Simulation summary

[optB86b-vdW on r2SCAN geometries] MoN (molybdenum mononitride) (space group Pnma), Sn-for-Mo substitution (SnMo), rich limits set by the pure elements or spontaneous vacancies, ignoring other compounds (remark: not checked against measurements; the perfect host can distort, which makes this less sure): heat of solution of bulk tin at the Mo-rich limit = 4.23 eV, heat of solution of bulk tin at the N-rich limit = 3.16 eV
[PBEsol] anatase TiO2/GeO2 (100) superlattice, 2 and 1 cation planes in turn, stress-free, space group Imma (remark: not checked against measurements): theoretical VBM–CBM gap = 2.45 eV